Compound  Case  Method  Remark  Equilibrium trap charge state with EF at Ev of a-In3GaZn2O8 [e]  Charge state of lowest formation energy at the conduction band minimum of amorphous In3GaZn2O8 [e]
interstitial O near the interface of amorphous HfO2 on amorphous In3GaZn2O8  0.3 Å into the amorphous In3GaZn2O8 from interface 2, bonded to 1 Hf + 1 In + 1 O at charge 0, bonded to 2 Hf + 1 In at charge -2  HISS  one site in one model; shallow levels aren't counted; its depth differs with its charge  0.00  -2